First-principles data

HSEsol predicts that tetragonal Ba$_2$RuTaO$_6$ in P4/mmm, #123 has a magnetic moment per atom of 0.11 μB/atom.

PBE gives monoclinic LuMo$_3$Fe$_5$Ni$_4$ in Cm, #8 a magnetic moment per atom of 0.00 μB/atom.

LDA gives rhombohedral Cd$_4$MnS$_5$ in R3m, #160 (-3% biaxial strain parallel to (0001), zero out-of-plane strain) a magnetic moment per atom of 0.49 μB/atom.

PBE predicts that trigonal PbVGe$_2$ in P3m1, #156 (remark: doubtful) has a magnetic moment per atom of 0.20 μB/atom.

PBE gives orthorhombic Cr$_2$Cl$_3$I$_3$ in Amm2, #38 (in the unit cell of Ti$_2$Cl$_3$I$_3$) a magnetic moment per atom of 0.75 μB/atom.

r2SCAN gives hexagonal AgCuNi$_2$O$_4$ in P6$_3$/mmc, #194 a magnetic moment per atom of 0.25 μB/atom.

PBE gives CaCu5-type YNi$_5$ (+2% biaxial strain parallel to (0001)) a magnetic moment per atom of 0.24 μB/atom.

PBEsol gives orthorhombic Fe$_5$Co$_2$ in Fmmm, #69 a magnetic moment per atom of 2.22 μB/atom.